{"formula": "cubic Ti4C3N", "sg": "Pm-3m", "xc": "DFT-r2SCAN", "compression modulus [GPa]": 274}